Simulation summary

gaseous Mg(SH)2⁻, doublet, anion of: bis(sulfanyl)magnesium by ωB97X-D3(BJ) => Mg-S distance (center to ligand) 2.395 Å, S-Mg-S angle 114 degrees